{"compound": "Ag3In8Ga", "space_group": "I4/mmm", "method": "r2SCAN", "ΔE_f [eV atom⁻¹]": -0.05}
{"compound": "trigonal HgGe4Te5", "space_group": "#156", "system": "(02-27) face", "method": "r2SCAN+rVV10", "surface formation energy [J/m^2]": 0.37}
{"compound": "Sc2MoN4", "space_group": "Fd-3m", "method": "r2SCAN", "K_0 [GPa]": 209}
{"compound": "CoNi2Ga7", "space_group": "I4/mmm", "system": "(112) surface, no spin", "method": "r2SCAN", "surface formation energy [J/m^2]": 1.28}
{"compound": "YSb3Se6", "space_group": "Pmn21", "method": "r2SCAN", "K_0 [GPa]": 24}
{"compound": "rhombohedral Mo3NaN4", "space_group": "#160", "method": "PBEsol", "modulus of elasticity in shear [GPa]": 132, "Young's modulus (Y) [GPa]": 333}
{"compound": "Li2MgAg", "space_group": "Fm-3m", "system": "(210) surface", "method": "r2SCAN", "surface formation energy [J/m^2]": 0.73}
{"compound": "Al2Ge2S7", "space_group": "Imm2", "method": "HSE06", "calculated smallest direct band-gap energy E_g,dir [eV]": 2.55, "calculated band-gap energy (incl. SOC) [eV]": 2.51}
{"compound": "AlB2-type uranium diboride", "method": "r2SCAN", "ΔE_f [eV atom⁻¹]": -0.60, "experiment": "formation enthalpy -161.5 kJ/mol, or -0.5579 eV/atom (298 K)"}
{"compound": "CaBeF4", "space_group": "I41/a", "method": "r2SCAN", "r2SCAN electronic dielectric constant": 2.14}
{"compound": "TiAuGa", "space_group": "F-43m", "system": "temperature: 300", "method": "Boltzmann equation in PET-MAD, on a structure that the potential relaxed and DFT didn't", "mean lattice thermal conductivity κ_L at 300 K (BTE, machine learning potential) [W/m-K]": 15.38, "κ_L along the highest-κ_L direction (BTE, MLIP, 300 K) [W/m-K]": 15.38, "lowest principal lattice thermal conductivity (LTC) at 300 K from a phonon BTE calculation with a machine learning potential (MLP) [W/m-K]": 15.38, "κ_L,max/κ_L,min at 300 K (MLIP, BTE)": 1.00, "directionally averaged lattice thermal conductivity κ_L of the isotopically pure crystal at 300 K from the phonon BTE with an ML potential [W/m-K]": 15.51, "mean relative phonon linewidth at 300 K (BTE, machine-learning potential) [%]": 1.02}
{"compound": "tetragonal Al2AuCuTe4", "space_group": "#121", "system": "temperature: 600, bands: hse06, carriers: electrons, doping: 19", "method": "phonons at Γ and the response to a field (r2SCAN)", "total (electronic + ionic) dielectric constant passed to AMSET": 11.6, "effective polar phonon frequency in energy units [meV]": 23}